Simulation summary

Compound  Space group  System  lab value  Functional  Remark  Result
ordered MoSe0.5Te1.5  No. 11  nanosheet, 2-layer stack  -  rev-vdW-DF2  -  computed smallest direct gap 1.058 eV
hcp Li  No. 194  W_{Li} defect, 1 of 48 replaced  -  LDA  -  substitution energy 4.16 eV
Ge3N4  P31c  -  a = 8.196, c = 5.93 Å (α)  LDA  -  lattice constant a 8.172 Å; lattice constant c 5.908 Å
ordered Zr0.5Ti0.5Ni4As2  No. 65  -  -  PBEsol  -  volume 12.7 Å³/atom
BaSr2CdFe2O6  Cm  -  -  revPBE  -  net magnetic moment 0.55 μB/atom
Al3CuPt  No. 156  -  -  PBEsol  -  density of states within about 0.2 eV of the Fermi level 0.202 states/eV per atom
ordered Sc0.6Al0.4N  No. 166  neutral Va_{N} defect (site 3 of 3), 40-site supercell, all Δμ = 0 relative to the elemental phases  -  PBEsol  -  formation energy 3.44 eV
ordered BiSbTe2.5Se0.5  -  nanosheet  -  PBE  doubtful  ionization energy 5.39 eV
H6AlO4Cl  No. 15  I_{Cl} defect, 1 of 4 replaced  -  PBEsol  -  lattice constant a 8.893 Å; lattice constant b 13.06 Å; lattice constant c 5.156 Å; mean distance from the doped site to its 6 nearest neighbours 2.358 Å; change in volume per atom 4.670 %
AuMo2  No. 164  -  -  PBE  -  formation energy 0.44 eV/atom
ordered Li2CdSn0.5Ge0.5S4  No. 6  -  -  PBEsol  -  static dielectric constant 8.0
GaZr6Te2  No. 189  -  -  r2SCAN  doubtful  density of states within about 0.4 eV of the Fermi level 0.638 states/eV per atom
In2BAs3  P3m1  -  -  PBE  -  density of states within about 0.2 eV of the Fermi level 0.064 states/eV per atom
ordered Sr0.5Ca0.5TiO3 (100) surface  No. 121  8.2 Å thick  -  r2SCAN  -  computed band gap 2.78 eV
BN  No. 42  nanosheet, 3-layer stack  -  revPBE  -  ionization energy 5.61 eV
PtS2  -  nanosheet  -  PBE  -  electron affinity 4.56 eV